First-principles data

According to HISS, a vacancy of Si next to interstitial O in diamond cubic Si [Fd-3m] (net spin 0 μB at charge 0 and 1 μB at charge -1) (remark: a lower electronic state was found; such values missed their lab check) has a reorganisation energy λ for q = 0, starting at the q = -1 equilibrium geometry of 0.16 eV, a Huang–Rhys factor on the q = 0 potential energy surface, starting from the q = -1 structure of 11, a 1D effective phonon energy ħΩ, charge 0, 0/-1 CCD of 14 meV, a reorganisation energy λ for q = -1, starting at the q = 0 equilibrium geometry of 0.20 eV, a Huang–Rhys factor on the q = -1 potential energy surface, starting from the q = 0 structure of 12 and a 1D effective phonon energy ħΩ, charge -1, 0/-1 CCD of 17 meV.